DD-r²SCANH with spin-orbit coupling gives tetragonal perovskite lead titanium oxide a smallest vertical gap relative to the band gap Eg, both from DD-r2SCANH of 0.80 eV.

DD-r²SCANH with spin-orbit coupling gives GeSi3O8 (C2) a smallest vertical gap relative to the band gap Eg, both from DD-r2SCANH of 0.00 eV.

DD-r²SCANH with spin-orbit coupling predicts that double perovskite Cs2NaBiBr6 has a smallest vertical gap relative to the band gap Eg, both from DD-r2SCANH of 0.31 eV.

DD-r²SCANH with spin-orbit coupling predicts that LiSbO2 (C2/c) has a smallest vertical gap relative to the band gap Eg, both from DD-r2SCANH of 0.54 eV.

DD-r²SCANH with spin-orbit coupling gives MgWN2 (P63/mmc) a smallest vertical gap relative to the band gap Eg, both from DD-r2SCANH of 0.58 eV.

DD-r²SCANH with spin-orbit coupling gives schafarzikite-type MgSb2O4 a smallest vertical gap relative to the band gap Eg, both from DD-r2SCANH of 0.00 eV.

DD-r²SCANH with spin-orbit coupling gives NaZrMnH6 (P6_3mc) a smallest vertical gap relative to the band gap Eg, both from DD-r2SCANH of 0.00 eV.

DD-r²SCANH with spin-orbit coupling gives 6H-lead diiodide a smallest vertical gap relative to the band gap Eg, both from DD-r2SCANH of 0.00 eV.

DD-r²SCANH with spin-orbit coupling predicts that LaZrTaO6 (P321) has a smallest vertical gap relative to the band gap Eg, both from DD-r2SCANH of 0.01 eV.

DD-r²SCANH with spin-orbit coupling predicts that Ba2InSbSe5 (Cmc2_1) has a smallest vertical gap relative to the band gap Eg, both from DD-r2SCANH of 0.53 eV.

DD-r²SCANH with spin-orbit coupling gives Hg2Ge2O5 (C2) a smallest vertical gap relative to the band gap Eg, both from DD-r2SCANH of 0.34 eV.

DD-r²SCANH with spin-orbit coupling gives CsBr2Cl (caesium dibromochloride) (Pnma) a smallest vertical gap relative to the band gap Eg, both from DD-r2SCANH of 0.04 eV.

DD-r²SCANH with spin-orbit coupling gives TlSbO3 (P-31c) a smallest vertical gap relative to the band gap Eg, both from DD-r2SCANH of 0.05 eV.

DD-r²SCANH with spin-orbit coupling predicts that Li3SbS4 (lithium tetrathioantimonate) (Pmn2_1) has a smallest vertical gap relative to the band gap Eg, both from DD-r2SCANH of 0.08 eV.

DD-r²SCANH with spin-orbit coupling predicts that gamma-TeO2 (P212121) has a smallest vertical gap relative to the band gap Eg, both from DD-r2SCANH of 0.22 eV.

DD-r²SCANH with spin-orbit coupling predicts that LaAgTa2O7 (I-4m2) has a smallest vertical gap relative to the band gap Eg, both from DD-r2SCANH of 0.00 eV.

DD-r²SCANH with spin-orbit coupling gives PbFCl-type calcium hydride bromide a smallest vertical gap relative to the band gap Eg, both from DD-r2SCANH of 0.00 eV.

DD-r²SCANH with spin-orbit coupling predicts that AgAuF4 (silver tetrafluoroaurate) (I4/mcm) has a smallest vertical gap relative to the band gap Eg, both from DD-r2SCANH of 0.00 eV.

DD-r²SCANH with spin-orbit coupling gives TlCl (Cmcm) a smallest vertical gap relative to the band gap Eg, both from DD-r2SCANH of 0.04 eV.

DD-r²SCANH with spin-orbit coupling gives HgBrF (Pmmn) a smallest vertical gap relative to the band gap Eg, both from DD-r2SCANH of 0.18 eV.

DD-r²SCANH with spin-orbit coupling predicts that brizziite (sodium metaantimonate) has a smallest vertical gap relative to the band gap Eg, both from DD-r2SCANH of 0.15 eV.

DD-r²SCANH predicts that Li2HF (Pmc2_1) has a smallest vertical gap relative to the band gap Eg, both from DD-r2SCANH of 0.00 eV.

DD-r²SCANH with spin-orbit coupling predicts that ZrSn(BO3)2 (R-3) has a smallest vertical gap relative to the band gap Eg, both from DD-r2SCANH of 0.04 eV.

DD-r²SCANH with spin-orbit coupling predicts that LaBN2 (Cmc2_1) has a smallest vertical gap relative to the band gap Eg, both from DD-r2SCANH of 0.12 eV.

DD-r²SCANH with spin-orbit coupling predicts that RbHSe (rubidium hydroselenide) (R3m) has a smallest vertical gap relative to the band gap Eg, both from DD-r2SCANH of 0.00 eV.

DD-r²SCANH with spin-orbit coupling predicts that PbYCuS3 (Cmcm) has a smallest vertical gap relative to the band gap Eg, both from DD-r2SCANH of 0.34 eV.

DD-r²SCANH with spin-orbit coupling gives Be2In2Te5 (C2) a smallest vertical gap relative to the band gap Eg, both from DD-r2SCANH of 0.18 eV.

DD-r²SCANH with spin-orbit coupling predicts that LiSrF3 (Pm-3m) has a smallest vertical gap relative to the band gap Eg, both from DD-r2SCANH of 0.03 eV.

DD-r²SCANH with spin-orbit coupling predicts that Pb3LaO4Cl (I4mm) has a smallest vertical gap relative to the band gap Eg, both from DD-r2SCANH of 0.06 eV.

DD-r²SCANH with spin-orbit coupling gives NbSeBr (R3m) a smallest vertical gap relative to the band gap Eg, both from DD-r2SCANH of 0.47 eV.

DD-r²SCANH with spin-orbit coupling predicts that LiYSe2 (R-3m) has a smallest vertical gap relative to the band gap Eg, both from DD-r2SCANH of 1.32 eV.

DD-r²SCANH with spin-orbit coupling predicts that SrZn(SCN)4 (C2) has a smallest vertical gap relative to the band gap Eg, both from DD-r2SCANH of 0.07 eV.